Hf3NbS8 [P-3m1] by r²SCAN+rVV10 → DOS near E_F (about ±0.4 eV) 0.204 states/eV per atom